At the PET-OMAD-S+D3(BJ) (machine-learned potential) level, Hg₄Br₃Cl₃I₂ (space group Fmm2) (remark: doubtful: the cell and its end members may not have kept one structure) shows a mixing enthalpy with respect to Pmm2 Hg₂Br₃I and Pmm2 Hg₂Cl₃I of 4.937 meV per atom.